Computed values

aluminium niobate (#13), biaxially strained by -2% in the (100) plane by HSE -> theoretical smallest direct gap 4.954 eV
ordered ZrSe$_{0.5}$S$_{0.5}$ (#74) by r²SCAN -> formation energy -1.52 eV/atom
K$_{2}$HfTeO$_{6}$ (#225) by SevenNet-l3i5 (machine-learned potential) (remark: without LO-TO splitting) -> highest zone-center phonon 809 cm-1
TiNiSi (#12) by SevenNet-0 (machine-learned potential) -> bulk modulus 164 GPa